ZrO2(001) (monoclinic, clean surface), surface Zr atom (bonded to 6 O; 0.9 Å below the adsorbate-free surface's top heavy atom) beside reacted acetylacetone (enol) (split into C5H7O2 (on Zr) and H (on O)), adsorbate coverage of 0.93 per nm² / r2SCAN ΔSCF on r2SCAN+rVV10 geometries (remark: its lab check passed, but had no case like this; the surface is metastable, as it has a lower form; other products may be lower; less sure for a transition metal in a compound) / Zr 3d5/2 binding energy shift relative to the substrate peak -0.07 eV / ΔBE_initial(Zr 3d5/2) vs. substrate peak -0.20 eV / final-state relaxation term in BE(Zr 3d5/2) − BE(substrate Zr 3d5/2) 0.13 eV